{"compound": "InGaNAs", "space_group": "P3m1", "method": "DFT (PBEsol)", "volume [Å³ per atom]": 19}